According to DFT (r2SCAN), a Ga atom (neighbours O at 1.85, 1.88 and 1.88 Å; H at 1.55 Å; nearest metal Zn at 3.09 Å; 1.55 Å from the defect) at an O vacancy holding one H (charge -1; as H on metal; the missing O was bonded to 1 Ga and 2 Zn; nearest metals Ga at 1.6 Å, Zn at 2.4 Å, Zn at 2.8 Å, Zn at 3.3 Å and Ga at 3.3 Å) in low-density a-InGaZnO$_4$ model with ρ = 5.53 g·cm⁻³ (remark: such values missed their lab check; a learned potential made the glass; metals trap two of the electrons, and in HSE06 such forms are almost never as stable as charge +1) has a nuclear quadrupole coupling constant C_Q of ⁷¹Ga of -25.1 MHz and an asymmetry parameter of the nuclear quadrupole interaction of 0.04.